Calculations on the (100) facet of CaZn2Al2 (space group I4/mmm) (8.2-Å-thick slab) with LDA (remark: doubtful) yield a DOS near EF (about ±0.2 eV) of 0.464 states/eV per atom.

With HISS, we obtain for the (11-20) facet of Pt3Cu4 (space group R3m) (4.0-Å-thick slab) a DOS near EF (about ±0.2 eV) of 0.469 states/eV per atom.

With LDA, we obtain for the (110) facet of TiCo2Sn (space group P4/mmm) (8.7-Å-thick slab) a DOS near EF (about ±0.2 eV) of 0.872 states/eV per atom.

Calculations on In3PSb2 (space group P-3m1) with HSE06 (remark: doubtful) yield a DOS near EF (about ±0.2 eV) of 0.378 states/eV per atom.